Computed values

1. orthorhombic Sr₂IrRhN₂ (Pmmm): PET-OMat-S (machine-learned potential) (remark: without LO-TO splitting) highest zone-center phonon 837 cm-1
2. monoclinic SnSi₄ (C2/m): SCAN (remark: doubtful: it includes the strain energy of another functional's geometry) formation energy 0.10 eV/atom
3. rhombohedral LuInB₂O₆ (R3̄): TM volume 11.0 Å³/atom
4. monoclinic Ba₂Bi₂O₂Te₃ (C2/m): HLE16 hole mass (harmonic mean over directions) 0.479 m_e
5. hexagonal BaCdOSe (P6₃mc): PBEsol bulk modulus 51 GPa
6. tetragonal RhAl₇ (P4/mmm): LDA density of states within about 0.2 eV of the Fermi level 0.330 states/eV per atom
7. tetragonal PdNiCuSi (I4̄m2), at the lattice parameters of PdNiCuGa: TPSS magnetic moment 0.00 μB/atom
8. rhombohedral La₂ZnAl₃ (R3̄m): PET-MAD-S 1.6 (machine-learned potential) shear modulus (Hill average) 30.83 GPa, Young's modulus (Hill average) 78.29 GPa, elastic constant C11 94.57 GPa, elastic constant C12 32.91 GPa, elastic constant C13 40.22 GPa, elastic constant C33 94.59 GPa
9. GaSb, ε_biax = +2.4% in the (111) plane: HSE06 calculated smallest direct gap 0.404 eV [measured: unstrained GaSb (zincblende, F-43m): band gap 0.75 eV (300 K)]
10. tetragonal MgAg₂GeSe₄ (I4̄2m): PBEsol (remark: without LO-TO splitting) highest zone-center phonon 278 cm-1
11. PbSnSTe (C2/m): HISS (remark: doubtful) electron effective mass 0.13 m_e
12. trigonal BeZn₂Te₃ (P3m1), 0.5 GPa: r2SCAN (remark: without LO-TO splitting) highest zone-center phonon 466 cm-1
13. monoclinic Cs₆B₂SO₅ (Pm): r2SCAN+D3(BJ) energy of mixing from Cs3BO3 and Cs3BS3 in the P63/m structure 3.267 meV/atom
14. tetragonal CaPdAuGa₂ (I4̄m2): PBEsol resistivity times mean free path, ρλ (along c) 13.05 10⁻¹⁶ Ω m²
15. NiCo2Pt (P4/mmm): r2SCAN+SOC magnetic moment 1.26 μB/atom
16. tetragonal Hf₂Ge (I4/mcm): rev-vdW-DF2 (remark: without LO-TO splitting) highest zone-center phonon 246 cm-1
17. tetragonal Ti₄NbCo (P4/mmm), +6.75% shear, axes [001] and [100]: PBEsol density of states within about 0.2 eV of the Fermi level 1.154 states/eV per atom, spin polarisation near the Fermi level -0.56 %, energy relative to the unstrained cell 11.74 meV/atom, shear stress 3.393 GPa
18. monoclinic Rb₂SrSnPbSe₄ (Cm): PBEsol volume 32.9 Å³/atom
19. orthorhombic WTaAl₂ (Cmmm), at the lattice parameters of TiTaAl₂: r2SCAN density of states within about 0.2 eV of the Fermi level 0.567 states/eV per atom, mean Fermi velocity 5.849 10⁵ m/s
20. cubic ScRhPdCd (F4̄3m): HSE06 lowest optical phonon at the zone centre (negative if imaginary) 134.4 cm⁻¹
21. monoclinic La₂SbSe (C2/m): r2SCAN lattice constant a 6.356 Å, lattice constant b 6.355 Å, lattice constant c 6.345 Å, density 6.201 g/cm³, mean distance to the nearest neighbour 3.173 Å, mean distance from Se to its 6 nearest neighbours 3.176 Å
22. rhombohedral Hg₂Zn₃Se₄Te (R3m), +1% (0001) biaxial strain, out-of-plane dimension fixed: Stillinger-Weber (force field) lowest optical phonon at the zone centre (negative if imaginary) 31.01 cm⁻¹
23. monoclinic MgCd₂STe₂ (Cm): LDA (remark: doubtful) hole mass (harmonic mean over directions) 0.246 m_e
24. tetragonal Ti₂W (I4/mmm), ε_biax = -3% in the (001) plane: vdW-DF2 calculated band gap 0.00 eV